Within HSE12s, Pt₂TaS₃Se₃ in #156 (-2.4% uniaxial strain along [1-100]) is found to have a density of states within about 0.2 eV of the Fermi energy of 0.189 states/eV per atom.
SnAuPdSc in #216 was studied in MS-PBEl, where its density of states within about 0.2 eV of the Fermi energy equals 0.394 states/eV per atom and its Fermi-surface average of vF equals 6.797 10⁵ m/s.
Cu₅Ge in #155 was studied in HSEsol, where its density of states within about 0.2 eV of the Fermi energy equals 0.216 states/eV per atom.
Within r2SCAN meta-GGA, Cr₂YSiP in #107 (remark: not the ground state) is found to have a density of states within about 0.2 eV of the Fermi energy of 0.589 states/eV per atom, a DOS spin polarization near EF of -31.43 % and a maximum local spin moment of 2.323 μB.